DFT results

Formula; System; Theory; Remark; Common logarithm of the net per-site reaction rate in s⁻¹ at 250 °C, competition from other reactions ignored; Common logarithm of the net per-site reaction rate in s⁻¹ at 400 °C, competition from other reactions ignored; Common logarithm of the net per-site reaction rate in s⁻¹ at 550 °C, competition from other reactions ignored
SiOCH, modeled as methylated amorphous SiO2 with 2.8 Si-CH3 and 1.4 OH per nm²; "reaction O-H* + MoCl5 → O-MoCl4* + HCl at a full inhibitor layer of butylphosphonic acid (bound by BuPO3H2 + OH* → PC4H10O3* + H2O; 0.7 per nm²), 1.45 nm² cell, gas at 10 Pa"; transition-state theory on rev-vdW-DF2//r²SCAN+rVV10; "not checked against measurements; one patch of a glass that a learned potential made; the slab may have a lower form; with estimated vibrations"; -15.9; -12.6; -10.4